First-principles data

* CNNb₂ (Imm2, no. 44), substitutional Cl impurity at the N site, 1 in 8: r2SCAN (remark: doubtful) substitution energy 2.18 eV
* CoIr₂PdSi₈ (Cmmm, no. 65), substitutional Fe impurity at the Ir site, 1 in 4: r2SCAN substitution energy 1.30 eV
* ilmenite-type ZnSnO3 (R-3), Ge substituting for Sn, 1 in 8: PBEsol substitution energy -0.15 eV
* C₄NbTi₃ (Pmmm, no. 47), substitutional Si impurity at the C site (site 3 of 3), 1 in 16: PBEsol substitution energy 3.23 eV